{"compound": "CaInBi₂", "space_group": "#123", "method": "r2SCAN+rVV10", "width of hyperbolic range [eV]": 0.00, "mean interband ε2 from 800 to 2500 nm": 46}
{"compound": "Cs2MnNp2S6", "space_group": "C2/m", "method": "r2SCAN+rVV10", "mean Bader charge (Cs) [e]": 0.82, "mean Bader charge (Mn) [e]": 1.30, "mean Bader charge (Np) [e]": 2.05, "mean Bader charge (S) [e]": -1.17}
{"compound": "AgFe(SeO₃)₂", "space_group": "#33", "method": "r2SCAN+U", "distance to the next valence band of its spin [eV]": 0.00}
{"compound": "MgIrAl5", "space_group": "P4/mmm", "method": "DFT (r2SCAN)", "shear modulus [GPa]": 42.2, "Young's modulus [GPa]": 111, "Poisson ratio": 0.32, "density [g/cm³]": 4.92, "hydrostatic bulk modulus [GPa]": 99.9, "universal anisotropy index": 2.3}
{"compound": "CdSiN₂", "space_group": "#33", "method": "DFT (r2SCAN)", "elastic constant (C11) [GPa]": 307, "elastic constant (C12) [GPa]": 145, "elastic constant (C13) [GPa]": 87.8, "elastic constant (C22) [GPa]": 311, "elastic constant (C23) [GPa]": 132, "elastic constant (C33) [GPa]": 372}
{"compound": "Ag₅AsS₅", "space_group": "#12", "method": "DFT (r2SCAN)", "nearest neighbours (Ag–S) [Å]": 2.45, "nearest neighbours (As–S) [Å]": 2.52}
{"compound": "Ti2Ni9Ir", "space_group": "C2/m", "method": "DFT (r2SCAN)", "volume [Å³/atom]": 11.5}
{"compound": "NiSn₃F₉", "space_group": "#9", "method": "r2SCAN+U", "energy above hull [meV/atom]": 127, "density [g/cm³]": 4.58, "formation energy with spin-orbit coupling [eV/atom]": -2.332}